Calculated properties

tetragonal copper silver tin telluride CuAg2SnTe4 in I-42m, No. 121
functional: DFT-PBEsol
volume: 29.9 Å³ per atom

4H-CSi, +3% biaxial strain parallel to (10-10), zero out-of-plane strain
functional: OFR2
energy relative to the unstrained cell: 30.18 meV/atom
mean in-plane stress, positive in tension: 15.08 GPa

hexagonal intermetallic WPt5 in P-62m, No. 189
functional: HSE12s
density of states within about 0.2 eV of the Fermi level: 0.817 states/eV per atom

tetragonal cadmium mercury zinc selenide CdHg2Zn2Se5 in I-4m2, No. 119
functional: DFT-PBEsol
elastic constant C44: 26.04 GPa
Poisson's ratio (Hill average): 0.351
longitudinal speed of sound in a polycrystal: 3.494 km/s
transverse speed of sound in a polycrystal: 1.672 km/s
elastic Debye temperature: 189.1 K